Crystal & Symmetry & Case & Method & Remark & Electron affinity χ [eV] \\
\hline
BaMgSi & Pnma & (010) surface, t$_{film}$ = 11.9 Å & HSE06 & - & 2.7 \\
ordered Mg$_{0.4}$Hg$_{0.2}$Zn$_{0.4}$Se & I$\bar{4}$m2 & (100) surface, t$_{film}$ = 8.3 Å & r2SCAN & - & 4.0 \\
Ga$_{2}$NP & - & (110) surface slab, ~9 Å thick, indexed on the ordered crystal's axes, outermost P replaced by Sb & PBEsol & - & 3.8 \\
ordered InAs$_{0.2}$Sb$_{0.8}$ & I$\bar{4}$ & (100) surface, t$_{film}$ = 5.1 Å & PBEsol & - & 4.1 \\
WMo2S5Te & - & neutral S vacancy (site 2 of 5) in a sheet, 27-atom cell & HSE06 & doubtful & 3.8 \\
InTe & R$\bar{3}$m & freestanding sheet, 1L nanosheet & LDA & - & 4.1 \\
MgCd4Se2Te3 & Cm & (010) surface, 8.9 Å film & r2SCAN+rVV10 & - & 3.9 \\
B2PAs & I-42d & (110) surface, 6.6 Å film & HSE06 & - & 4.7 \\
Ba$_{2}$SbSnP & P2$_{1}$/m & (100) surface, t$_{film}$ = 22.1 Å & TM & - & 2.6 \\
HfZrSSe3 & Cm & sheet, 2 layers & HISS & doubtful & 5.0 \\
Zr$_{2}$VSe$_{6}$ & R$\bar{3}$ & freestanding sheet, 1L nanosheet & HSE06+D3(BJ) & doubtful & 5.4 \\
ordered In$_{0.8}$Ga$_{0.2}$P$_{0.8}$As$_{0.2}$ & Imm2 & (010) surface, t$_{film}$ = 8.2 Å & r2SCAN & - & 3.9 \\
InCdTiCl$_{6}$ & P312 & (11$\bar{2}$0) surface, t$_{film}$ = 13.2 Å & PBEsol & - & 4.6 \\
ordered GaP$_{0.2}$Sb$_{0.8}$ & Imm2 & (100) surface, t$_{film}$ = 4.2 Å & r2SCAN & - & 3.8 \\
Sr$_{5}$N$_{2}$S$_{2}$ & C2/m & (110) surface, t$_{film}$ = 13.4 Å & optB88-vdW & - & 2.7 \\
ordered GeSe$_{0.5}$Te$_{0.5}$ & Cm & (010) surface, t$_{film}$ = 10.1 Å & vdW-DF3-opt2 & - & 4.4 \\